Calculated properties

r2SCAN-D4/SMD//B3LYP-D4 with 12 explicit outer waters gives the exchange reaction H₂O₂ + [TeO(HO₂)(OH)₄]⁻ ⇌ H₂O + [TeO(HO₂)₂(OH)₃]⁻ in aq. solution (ligand, in any protonation state: peroxide) (remark: not checked against measurements, and ωB97M-V/SMD's mean absolute error on binding constants is 1.8 log units) a logarithmic equilibrium constant log K at 25 °C of 2.6.
PBE0-D3(BJ)/SMD//B3LYP-D4 with no outer waters and a literature proton hydration energy predicts that the aqueous equilibrium [Ti(OH)4(H2O)2] + Br⁻ + H⁺ ⇌ [TiBr(OH)3(H2O)2] + H2O (remark: not checked against measurements, and ωB97M-V/SMD's mean absolute error on binding constants is 8.1 log units) has a logarithmic equilibrium constant log K at 25 °C of 9.1.
LC-ωPBE-D3(BJ)/SMD//B3LYP-D4 with no outer waters and a literature proton hydration energy gives the aqueous equilibrium [TaO(OH)4(H2O)]⁻ + Cl⁻ + H⁺ ⇌ [TaOCl(OH)3(H2O)]⁻ + H2O (remark: not checked against measurements, and ωB97M-V/SMD's mean absolute error on binding constants is 8.1 log units) a logarithmic equilibrium constant log K at 25 °C of 11.9.
LC-ωPBE-D3(BJ)/SMD//B3LYP-D4 with no outer waters gives the conversion of [RuO(O₂)(OH)₂(H₂O)] to [RuO(HO₂)(O₂)(OH)(H₂O)] in water with uptake of H₂O₂ and release of H₂O (ligand, in any protonation state: peroxide) (remark: not checked against measurements, and ωB97M-V/SMD's mean absolute error on binding constants is 8.1 log units; a ligand is largely a radical, so the oxidation state is only formal) a logarithmic equilibrium constant log K at 25 °C of 3.3.
ωB97M-V/C-PCM//B3LYP-D4 with no outer waters gives the aqueous equilibrium [Ti(C6H4O2)(OH)2(H2O)2] + C6H6O2 ⇌ [Ti(C6H4O2)2(H2O)2] + 2 H2O (ligand, in any protonation state: catecholate) (remark: not checked against measurements, and ωB97M-V/SMD's mean absolute error on binding constants is 8.1 log units) a logarithmic equilibrium constant log K at 25 °C of 0.9.
PBE0-D3(BJ)/SMD//B3LYP-D4 with no outer waters gives the aqueous conversion of [As(OH)₃] and C₆H₆O₂ into [As(C₆H₄O₂)(OH)] with elimination of 2 H₂O (ligand, in any protonation state: catecholate) (remark: not checked against measurements, and ωB97M-V/SMD's mean absolute error on binding constants is 8.1 log units) a logarithmic equilibrium constant log K at 25 °C of 0.8.
ωB97M-V/SMD//B3LYP-D4 with no outer waters predicts that the aqueous equilibrium [GeF(OH)5]²⁻ + HF ⇌ [GeF2(OH)4]²⁻ + H2O (remark: not checked against measurements, and ωB97M-V/SMD's mean absolute error on binding constants is 8.1 log units) has a logarithmic equilibrium constant log K at 25 °C of 10.9 and a standard Gibbs energy of reaction (Δ_rG°) at 25 °C of -62.3 kJ/mol.
r2SCAN-D4/SMD//B3LYP-D4 with no outer waters predicts that the aqueous conversion of [MoO₂(PO₄)(OH)(H₂O)]²⁻ to [MoO₂(HPO₄)(H₂PO₄)(OH)(H₂O)]²⁻ by uptake of one neutral H₃PO₄ molecule (ligand, in any protonation state: phosphate) (remark: not checked against measurements, and ωB97M-V/SMD's mean absolute error on binding constants is 8.1 log units) has a logarithmic equilibrium constant log K at 25 °C of 6.9.